With SevenNet-0 (machine-learned potential), we obtain for Pd substituting for Al in wurtzite AlN (P63mc) (1 in 36) a substitution energy E_sub of 5.4 eV.